crystal & symmetry & case & method & remark & result & lab value \\
\hline
hexagonal Dy$_{2}$NaO$_{4}$Rb & P6$_{3}$mc & - & DFT-r2SCAN & - & mass density 6.65 g/cm3; energy relative to competing phases 36 meV/atom & - \\
tetragonal AlCaClO$_{5}$Y$_{2}$ & P4/nmm & - & r2SCAN+rVV10 & - & bulk modulus K 89 GPa & - \\
trigonal zinc nitride & P$\bar{3}$m1 & - & DFT-r2SCAN & - & enthalpy of formation 0.01 eV atom⁻¹ & Zn3N2 (cubic D5_3 type, Ia-3): formation enthalpy -22.2 kJ/mol (298 K) \\
orthorhombic CuKS$_{4}$Y$_{2}$ & Cmcm & - & DFT-HSE06 & - & calculated E$_{g}$ 1.90 eV & - \\
rhombohedral NiO$_{6}$V$_{3}$ & R3 & neutral missing O atom (Va$_{\mathrm{O}}$) & DFT-r2SCAN & - & vacancy-induced change in total magnetic moment 2 μB & - \\
rhombohedral CoFe$_{3}$Ti$_{4}$ & R$\bar{3}$m & (01$\bar{1}$8)-oriented surface & DFT-r2SCAN & - & surface energy σ 2.36 J/m^2 & - \\
orthorhombic Ag$_{2}$CsI$_{3}$ & Pnma & - & DFT-HSE06 & - & calculated E$_{g}$ 3.36 eV & - \\
hR24-tungsten triboride & - & - & DFT-r2SCAN & - & shear modulus of elasticity 254 GPa; elastic modulus (E) 595 GPa & - \\
monoclinic Cu$_{2}$Mg$_{13}$O$_{16}$ & C2/m & - & r2SCANh & the magnetic order is undecided & largest atomic magnetic moment 1.06 μB; J$_{s}$ 0.16 T; energetic preference for ferromagnetism over the lowest-lying alternative ordering 0.0 meV per magnetic atom & - \\
chalcopyrite copper gallium telluride & - & - & DD-r2SCANH with spin-orbit coupling & - & DD-r2SCANH minimum direct gap minus fundamental gap 0.00 eV & - \\
cubic AcGaO$_{3}$ & Pm$\bar{3}$m & - & DFT-r2SCAN & - & V/N 12.3 Å^3/atom & - \\
tetragonal AsCa$_{4}$LaSe$_{4}$ & I4/m & (100)-oriented surface & r2SCAN+rVV10 & - & surface energy σ 0.75 J/m^2 & - \\
tetragonal Be$_{2}$Ir$_{2}$Mg & P4/mbm & (110)-oriented surface & DFT-r2SCAN & - & surface energy σ 1.97 J/m^2 & - \\
Ca4TiN4 & P-1 & - & HSEsol & - & magnetic moment 0.00 μ_B/atom & - \\
Sr4AcAsSe4 & I4/m & (100) surface & r2SCAN+rVV10 & - & surface energy σ 0.69 J/m^2 & - \\
tetragonal F$_{8}$LiMg$_{2}$Rh & P$\bar{4}$2$_{1}$m & (112)-oriented surface & DFT-r2SCAN & may be polar & surface energy σ 0.92 J/m^2 & - \\
rhombohedral Ni$_{3}$TiZn$_{4}$ & R$\bar{3}$m & - & DFT-PBEsol & - & bulk modulus K 153 GPa & - \\
HfRe3N6 & P63/mcm & - & DFT-PBEsol & - & bulk modulus K 241 GPa & - \\
hexagonal Al$_{3}$NiSi$_{2}$Tm$_{3}$ & P$\bar{6}$2m & face: (0 0 1) & r2SCAN, with faces that a learned potential relaxed and DFT didn't & - & formation energy of a 5 nm nanoparticle from MLIP-relaxed slabs (no DFT relaxation) -0.567 eV atom⁻¹ & - \\
CrIr2 & Immm & - & DFT-r2SCAN & - & largest atomic magnetic moment 2.38 μB; J$_{s}$ 0.00 T; absolute DOS spin polarization at E$_{F}$ 0.00 %; energetic preference for ferromagnetism over the lowest-lying alternative ordering -190 meV per magnetic atom & - \\
trigonal O$_{6}$Pt$_{2}$Th & P$\bar{3}$1m & (0001)-oriented surface & DFT-r2SCAN & perhaps lowered by a distortion & surface energy σ 1.57 J/m^2 & - \\
cubic cesium hexafluorocobaltate(IV) & Fm$\bar{3}$m & - & r2SCAN+U & - & mass density 4.13 g/cm3; energy relative to competing phases -69 meV/atom & - \\
trigonal Co$_{3}$Fe$_{9}$Hf$_{2}$Zr$_{4}$ & P$\bar{3}$m1 & - & DFT-r2SCAN & - & average energy of a set of vacancies 2.45 eV & - \\
orthorhombic PTc & Pnma & (102)-oriented surface & DFT-r2SCAN & - & work function 5.06 eV & - \\
tetragonal STa$_{2}$ & P4/ncc & - & r2SCAN+rVV10 & - & calculated E$_{g}$ 0.00 eV & - \\
hexagonal B$_{2}$CW$_{2}$ & P6$_{3}$/mmc & - & DFT-r2SCAN & - & bulk modulus K 357 GPa & - \\
tetragonal CoNi$_{12}$ReZn$_{2}$ & P4/mmm & - & DFT-r2SCAN & - & magnetic moment 0.34 μ_B/atom & - \\
rhombohedral S$_{3}$SbTl$_{3}$ & R3m & - & r2SCAN+rVV10 & - & mass density 7.13 g/cm3; crystal binding energy relative to isolated atoms 3.15 eV atom⁻¹ & - \\
orthorhombic Ga$_{2}$MgRh & Cmcm & - & DFT-r2SCAN & - & magnetic moment 0.00 μ_B/atom & - \\
rhombohedral ScSe$_{3}$TlZn & R3m & - & DFT-r2SCAN & - & shear modulus of elasticity 26 GPa; elastic modulus (E) 67 GPa & - \\
GaAl3N4 & Cm & - & DFT-r2SCAN & - & shear modulus of elasticity 127 GPa; elastic modulus (E) 317 GPa & - \\
monoclinic Ni$_{12}$O$_{13}$ & C2/m & - & r2SCAN+U+rVV10 & - & largest atomic magnetic moment 1.72 μB; J$_{s}$ 0.00 T; absolute DOS spin polarization at E$_{F}$ 0.00 %; energetic preference for ferromagnetism over the lowest-lying alternative ordering -88 meV per magnetic atom & - \\